DFT results

When a Zn atom (bonded to 5 O at 1.91 to 2.42 Å) in amorphous InGaZnO4 of low density (5.24 g/cm³) (defect-free, quenched sample 2) is calculated with HSE06 on r2SCAN geometries (remark: such values missed their lab check; a learned potential made the glass), the quadrupole coupling C_Q of ⁶⁷Zn is -32.4 MHz.